First-principles data

| Crystal | Symmetry | Functional | Width of hyperbolic range [eV] | Mean interband ε2 from 800 to 2500 nm |
|---|---|---|---|---|
| Co3Mn | Pmmn, orthorhombic | r2SCAN | 0.00 | 40 |
| SnZn4Au3Ba2 | P-4m2, tetragonal | r2SCAN | 0.00 | 37 |
| Cu6TaZr2 | P6/mmm, hexagonal | r2SCAN | 0.00 | 31 |
| Ga2IrSr | Pmmn, orthorhombic | r2SCAN | 0.00 | 33 |